{"formula": "CH3CNCH3(ads) → CH3NCCH2(ads) + H(ads) on the Cu(111) surface", "xc": "optB88-vdW//rev-vdW-DF2", "remark": "not checked against measurements", "reaction energy (each species adsorbed separately) [eV]": 0.87}
{"formula": "H-terminated Si(001)-(2×1) under +3.0% in-plane strain", "case": "reaction Sn (second layer) + Si (top layer) → Sn (top layer) + Si (second layer) (direct exchange between the top two layers; the two bonded atoms swap places directly, with no adatom or vacancy to help), 2.51 nm² cell", "xc": "HSE06-D3(BJ)//r2SCAN+rVV10", "remark": "not checked against measurements", "reaction energy [eV]": 0.17}
{"formula": "amorphous TiO2 with 4.1×10¹⁴ OH/cm²", "case": "reaction O-H* + Ru(EtCp)2 → O-Ru(EtCp)* + EtCpH (Ru(EtCp)2 = bis(ethylcyclopentadienyl)ruthenium) at a full inhibitor layer of 3-hexyne (bound by hexyne + H* → C6H11*; 2.7 per nm²), less one molecule per cell,, 1.46 nm² cell", "xc": "r2SCAN+rVV10", "remark": "not checked against measurements; one patch of a glass that a learned potential made; the separated products may be too high", "reaction energy (from the separated reactants to the separated products) [eV]": 1.37}
{"formula": "clean Ru(0001) surface", "case": "reaction [C5H14NSi]* + HfCp2Cl2 → Cl* + [C5H14NSi]Hf(C5H5)2Cl* (HfCp2Cl2 = dichlorobis(cyclopentadienyl)hafnium) at a full inhibitor layer of (dimethylamino)trimethylsilane (bound by SiMe3(NMe2) → SiC5H14N* + ½ H2; 1.9 per nm²), 1.57 nm² cell", "xc": "r2SCAN+rVV10", "remark": "not checked against measurements", "reaction energy (from the separated reactants to the adsorbed products) [eV]": 0.03}
{"formula": "C2H2(ads) → CHC(ads) + H(ads) on the Ir(111) surface", "xc": "RPBE//rev-vdW-DF2", "remark": "not checked against measurements", "reaction energy (each species adsorbed separately) [eV]": 0.61}
{"formula": "HI* + Br* → HBr* + I* on W(110)", "xc": "RPBE//rev-vdW-DF2", "remark": "not checked against measurements", "reaction energy (each species adsorbed separately) [eV]": 0.00}
{"formula": "SiHCl3(ads) → SiHCl2(ads) + Cl(ads) on the Mo(321) surface", "xc": "RPBE//rev-vdW-DF2", "remark": "not checked against measurements", "reaction energy (each species adsorbed separately) [eV]": -3.29}
{"formula": "the reaction Ti(NH3)CpCl2* → Ti(HCl)(NH2)CpCl* on N/Ti-terminated TiN(100)", "xc": "optB88-vdW//rev-vdW-DF2", "remark": "this method puts whole depositions too far uphill; close to its periodic image, so may depend on the cell's size", "reaction energy (each species adsorbed separately) [eV]": 1.38}
{"formula": "amorphous SiO2 with 4.1×10¹⁴ OH/cm²", "case": "reaction O-H* + GeH4 → O-GeH3* + H2, 1.45 nm² cell", "xc": "ωB97M-V//r2SCAN+rVV10 with a CCSD(T) cluster correction", "remark": "not checked against measurements; one patch of a glass that a learned potential made; the slab has a lower form", "reaction energy (from the separated reactants to the adsorbed products) [eV]": -0.31, "reaction energy (from the separated reactants to the separated products) [eV]": -0.25, "desorption energy of the gaseous product [eV]": 0.07}
{"formula": "carbon-doped oxide (SiCOH) with two CH3 for every three Si (amorphous Si27C18O45H54 model)", "case": "reaction Si-O + HF → Si-F + H-O of one molecule with one Si-O bond, lowest found in a search over such bonds", "xc": "r2SCAN+rVV10", "remark": "this method missed its lab check on reaction energies; the glass is a bond-switching model", "reaction energy (from the free gas and the empty glass, negative if favourable) [eV]": -0.81}
{"formula": "amorphous HfO2 with 6.7×10¹⁴ OH/cm²", "case": "reaction O-H* + Hf(MeCp)2Me2 → O-Hf(MeCp)2Me* + CH4 (Hf(MeCp)2Me2 = dimethylbis(methylcyclopentadienyl)hafnium) at a full inhibitor layer of (dimethylamino)trimethylsilane (bound by SiMe3(NMe2) + H* → SiC3H9* + C2H7N; 2.5 per nm²), 1.19 nm² cell", "xc": "optB88-vdW//r2SCAN+rVV10", "remark": "not checked against measurements; a surface atom is drawn up, over an unknown barrier; one patch of a glass that a learned potential made", "reaction energy (from the separated reactants to the adsorbed products) [eV]": -1.51, "reaction energy (from the separated reactants to the separated products) [eV]": -1.19}
{"formula": "surface step NH3* + O* ⟶ NH2* + OH* on Al3Ta(110) terminated by Al", "xc": "optB88-vdW//rev-vdW-DF2", "remark": "not checked against measurements", "reaction energy (each species adsorbed separately) [eV]": -0.21}
{"formula": "CHC* → C2* + H* on the Al-terminated θ-CuAl2(001) surface", "xc": "optB88-vdW//rev-vdW-DF2", "remark": "not checked against measurements; the surface itself rearranges", "reaction energy (each species adsorbed separately) [eV]": 0.25}
{"formula": "Si(111), with one H on each top Si atom", "case": "etch step (*Si)3SiF + F(g) → (*Si)2SiF2 + *Si• (F• breaking the Si-Si back bond), 1.15 nm² cell", "xc": "rev-vdW-DF2//r2SCAN+rVV10", "remark": "not checked against measurements", "reaction energy (from the separated reactants to the product) [eV]": -3.65}
{"formula": "the reaction CH4* → CH3* + H* on Si-terminated MnP-type RhSi(011) (axes b < a < c)", "xc": "r2SCAN+rVV10//rev-vdW-DF2", "remark": "not checked against measurements", "reaction energy (each species adsorbed separately) [eV]": -0.44}
{"formula": "NH2/NH-terminated amorphous Si3N4 (4.3 NH2/nm², 4.3 NH/nm²)", "case": "reaction [CHO2]* + MoO2Cl2 → Cl* + [CHO2]MoO2Cl at a full inhibitor layer of HCOOH (bound by HCOOH + NH2* → CHO2* + NH3; 4.3 per nm²), less one molecule per cell,, 1.16 nm² cell", "xc": "r2SCAN+rVV10", "remark": "not checked against measurements; its edge-sharing tetrahedra may be unusually reactive; one patch of a glass that a learned potential made; the slab has a lower form", "reaction energy (from the separated reactants to the adsorbed products) [eV]": -0.14}